1. wurtzite AlN in P63mc, vacancy of Al next to interstitial H, charge -1, spin 1/2, about Cs symmetry, nucleus: H with 1 N at 1.03 Å, part of the defect, 2.65 Å from the atom with the most spin: r2SCAN on HSE06 geometries isotropic ¹H hyperfine coupling a 0.84 MHz, axial ¹H hyperfine coupling b (A∥ = a + 2b) 3.28 MHz, net spin on the atom (in its Voronoi cell) 0.004 electrons
2. gaseous Sn(OH)(Me-amd), name: (N,N'-dimethylacetamidinato)(hydroxo)tin: binary-encounter-Bethe (BEB) theory on Hartree-Fock orbitals with an ωB97M-V threshold (remark: not checked against measurements) peak total electron-impact ionization cross section 19.3 Å², electron energy at the peak of the ionization cross section 75 eV
3. bare α-Al2O3(0001), surface O atom (bonded to 3 Al, and to Zr of the adsorbate; 0.1 Å below the adsorbate-free surface's top heavy atom; O-Al 1.82 to 2.02 Å, O-adsorbate Zr 2.14 Å; one of 2 alike) beside intact adsorbed ZrCl4, coverage 0.73 per nm²: r2SCAN on r2SCAN+rVV10 geometries Bader charge of O (ground state) -1.57 e, Bader charge of O (with the core hole, counting its charge) -0.94 e
4. the aqueous oxidation of the Si-Si bond of SiH2(OH)-SiH2F (a cluster model of silicon) by HO2⁻, 3 further explicit waters, etchant at 1 mol/L, multistep oxidation: ωB97M-V/C-PCM//B3LYP-D4 (remark: this method missed its lab check; the change with temperature is unreliable) log10 of the Eyring rate per bond in s⁻¹ (80 °C, 1 mol/L of etchant) 8.9
5. initially bare m-HfO2(-111) at an oxygen replacement density of 1.5 nm⁻², with 2 Cl taking the place of each O, simulation cell with a 1.31 nm² cross-section parallel to the surface: RPBE//r2SCAN+rVV10 shift of the vacuum level from the unmodified surface (against the potential deep in the slab) 0.62 eV
6. electron-attachment-induced cleavage of vapor-phase CHF2CF2 into neutral C2F4 and the atomic hydrogen anion, parent molecule: 1,1,2,2-tetrafluoroethyl radical: PBE0-D3(BJ)//ωB97X-D3(BJ) (remark: not checked against measurements) thermochemical threshold energy at 0 K 1.53 eV
7. TaN(001)/a-HfO2/TaN(001) (+4.8 O/nm²), Ta atom (bonded to 5 N at 2.17 to 2.27 Å and 1 Ta at 2.85 Å; 2.1 Å from the defect's centre; 4.5 Å into the electrode from the electrode's outer plane) at an N vacancy (4.4 Å into the electrode from the electrode's outer plane) in a stack: PBEsol ΔSCF on r2SCAN geometries (remark: atoms' shifts narrowly missed their lab check; one small model of the interface; the stack has a lower, rebuilt form) difference of the Ta 4f binding energy from that of gaseous TaF5 (the solid's counted from the Fermi level, and the gas's from the vacuum level) -11.72 eV, core-level Ta 4f binding-energy shift (relative to the mean line inside the electrode without the defect) -0.33 eV, initial-state part of the Ta 4f shift (relative to the mean line inside the electrode without the defect) -0.46 eV, final-state (screening) part of the Ta 4f shift (relative to the mean line inside the electrode without the defect) 0.13 eV
8. alpha-quartz SiO2, N(O)–F(i) complex, charge +1, spin 1/2, about C1 symmetry, nucleus: O with 2 Si at 1.59 to 1.63 Å, 2.64 Å from the atom with the most spin: DFT-HSE06 isotropic ¹⁷O hyperfine coupling a -4.02 MHz, axial ¹⁷O hyperfine coupling b (A∥ = a + 2b) -2.51 MHz, quadrupole coupling eQVzz/h of ¹⁷O -5.29 MHz, field-gradient asymmetry η 0.18, net spin on the atom (in its Voronoi cell) 0.012 electrons, net s spin on the atom (in its PAW sphere) 0.001 electrons
9. the gas-phase dissociation MoSF⁺ → MoS + F⁺: ωB97M-V//ωB97X-D3(BJ) (remark: not checked against measurements) dissociation energy at 0 K 14.66 eV
10. He–Sc pair (neutral atoms, isolated), lowest electronic state found, positive when Sc carries the partial positive charge: scalar-relativistic r2SCAN dipole moment (3.25 Å apart) -0.54 D, dipole moment (3.5 Å apart) -0.38 D
11. TiN in Fm-3m, slip by 1/2[1-10] on (110), under 2% compressive biaxial strain in the plane: DFT-r2SCAN (remark: not checked against measurements) unstable stacking fault energy (relaxed only along the normal) 1559 mJ/m², fraction of the slip at the energy's maximum (relaxed only along the normal) 0.5, greatest restoring stress (relaxed only along the normal) 26.25 GPa
12. the gas-phase reaction cyclo[CH(SiI3)CHCHCHCH] → cyclo[CH(SiI2)CHCHCHCH] + I: a collision-limit estimate on CCSD(T)//PBE0-D3(BJ) with Lindemann falloff (remark: not checked against measurements) log10 of an upper bound on the rate constant in s⁻¹ (300 °C, in 100 Pa of N2) -9.2